DFT results

compound & space group & case & method & remark & surface formation energy [J/m2] \\
\hline
(110) monoclinic Mg$_8$NiPt$_2$ surface & C2/m & 8.5 Å thick film & MACE-MPA-0 (machine-learned potential) & - & 0.89 \\
(11$\bar{2}$0) rhombohedral AgMnSe$_2$ surface & R3m & 7.3 Å thick film & PET-OMat-S (machine-learned potential) & not the ground state & 0.24 \\
(11$\bar{2}$0) trigonal In$_2$TaTi$_3$ surface & P$\bar{3}$m1 & 9.3 Å thick film & PBEsol & - & 1.88 \\
(110) tetragonal InIrY$_2$ surface & P4/mmm & 4.9 Å thick film & BEEF-vdW & doubtful: it includes the strain energy of another functional's geometry & 0.97 \\
(110) orthorhombic Cu$_3$NiPt surface & Imm2 & 8.4 Å thick film & SevenNet-0 (machine-learned potential) & - & 1.36 \\
(010) monoclinic Au$_2$K$_2$Te$_4$Th surface & C2/m & 9.1 Å thick film & PBEsol & - & 0.61 \\
(010) monoclinic Sn$_4$Sr$_3$Zn$_2$ surface & C2/m & 9.3 Å thick film & HISS & doubtful: it includes the strain energy of another functional's geometry & 0.67 \\
(010) orthorhombic C$_5$Ta$_2$Ti$_3$ surface & Immm & 8.7 Å thick film & MS0 & doubtful: it includes the strain energy of another functional's geometry & 1.66 \\
(11$\bar{2}$0) trigonal AlAu$_2$MgZn surface & P3m1 & 6.7 Å thick film & PET-OMat-S (machine-learned potential) & - & 0.80 \\
(100) orthorhombic CuFrO surface & Cmcm & 9.1 Å thick film & PET-MAD-S 1.6 (machine-learned potential) & - & 0.27 \\
(001) orthorhombic Fe$_2$P surface & Pnma & 12.9 Å thick film & PBEsol & - & 2.43 \\
(110) orthorhombic Ba$_6$InMg$_2$ surface & Fmmm & 11.2 Å thick film & PBEsol & - & 0.45 \\
Ti2VSi2Ge & Cmmm & (100) surface, 10.6 Å film & PET-MAD-S 1.6 (machine-learned potential) & - & 1.49 \\
(010) monoclinic CdSSeZn surface & Pm & 6.0 Å thick film & PBEsol & - & 0.37 \\
(110) orthorhombic AlInZr$_2$ surface & Pmmm & 5.0 Å thick film & PBEsol & - & 1.59 \\
(11$\bar{2}$0) rhombohedral NaSSeY surface & R3m & 6.0 Å thick film & PBEsol & - & 0.92 \\